Computed values

[rev-vdW-DF2] Sr₂PtPd₃ intermetallic [#166], neutral interstitial H atom, 24-atom supercell, elemental reference states (remark: doubtful: it includes the strain energy of another functional's geometry): energy of formation = 0.16 eV
[r²SCAN+D3(BJ)] NaSrVF₆ (sodium strontium vanadium fluoride) [#149], neutral interstitial Na, 27-atom supercell, elemental reference states: energy of formation = -1.19 eV